## beta-plutonium sesquioxide
HSE12s results
net moment: 2.00 μB per atom

## TlNiGaF6 in P312
SOGGA results
net moment: 0.22 μB per atom

## (100) YFe2GeP surface in I4mm, 5.8 Å slab
LDA results
net moment: 0.21 μB per atom

## (110) CoPt3 surface in Pmmm, 6.6 Å slab
HSE06 results
net moment: 0.87 μB per atom

## (001) rock-salt uranium antimonide surface, 15.2 Å slab
PBEsol results
remark: doubtful
net moment: 1.36 μB per atom

## ScHf3Pt2, (110)-oriented slab, ≈8-Å-thick layer with the outermost Sc substituted by Ti, indices in the ordered crystal's lattice basis
PBEsol results
net moment: 0.10 μB per atom

## Fe12CoNi3 in Pm-3m
HSE06 results
net moment: 2.43 μB per atom

## Nd2O2S (neodymium oxysulfide) in P-3m1
PBEsol+SOC results
net moment: 1.18 μB per atom

## (010) PdNi3 surface in C2/m, 5.2 Å slab
r2SCAN results
net moment: 0.71 μB per atom

## (010) NaMn3O6 surface in C2/m, 4.2 Å slab
SOGGA results
net moment: 1.00 μB per atom

## (100) Cs2RhF4Cl2 surface in I4/mmm, 13.8 Å slab
HSE06 results
net moment: 0.11 μB per atom

## Fr3FeF6 in Fm-3m
sX-LDA results
net moment: 0.50 μB per atom

## Sc3Ir2Co in P-3m1
r2SCAN results
net moment: 0.09 μB per atom

## (110) Fe5WSi4 surface in P4/mmm, 3.8 Å slab
HSE06 results
net moment: 1.16 μB per atom

## post-perovskite NaCoF3
r²SCAN+rVV10 results
net moment: 0.60 μB per atom

## (001) Nb2Co7 surface in C2/m, 5.8 Å slab
HSE06 results
net moment: 1.53 μB per atom